Q: What does r²SCAN+U give for NaCuO2 (Pmmn)?
A: The E$_f$ is -1.13 eV atom⁻¹.

Q: What does r2SCAN give for Ag4AsSe4Cl (P4/n)?
A: The E$_f$ is -0.21 eV atom⁻¹.

Task: estimate the r²SCAN+rVV10 result for Ac2PbSe (Cmcm).
Answer: E$_f$ -1.41 eV atom⁻¹

Q: What does r2SCAN give for LiAlO2 (P-4m2)?
A: The E$_f$ is -2.91 eV atom⁻¹.
Experimentally, LiAlO2 (phase not stated) has a formation enthalpy of -1190 kJ/mol, or -3.083 eV/atom (298 K).

Task: estimate the r2SCAN result for Ta$_6$Si$_2$O$_{11}$ (No. 164).
Answer: E$_f$ -2.51 eV atom⁻¹

Task: estimate the PBEsol result for Mg$_5$Al$_{14}$Si$_5$P$_{24}$ (No. 1).
Answer: E$_f$ -0.50 eV atom⁻¹

Task: estimate the r2SCAN result for MoRe$_3$CN (No. 156).
Answer: E$_f$ -0.17 eV atom⁻¹

Q: What does r²SCAN+D4 give for ScAl$_2$C$_2$ (No. 164)?
A: The E$_f$ is -0.46 eV atom⁻¹.

Q: What does r2SCAN give for barium hafnium sulfide (No. 148)?
A: The E$_f$ is -2.07 eV atom⁻¹.

Q: What does r2SCAN give for Sc$_2$Hf$_3$Si$_3$C (No. 193)?
A: The E$_f$ is -0.86 eV atom⁻¹.

Q: What does r²SCAN+rVV10 give for Li$_2$GeSe$_3$ (No. 44)?
A: The E$_f$ is -0.88 eV atom⁻¹.

Task: estimate the r2SCAN result for Ag$_2$PdPtS$_4$ (No. 55).
Answer: E$_f$ -0.31 eV atom⁻¹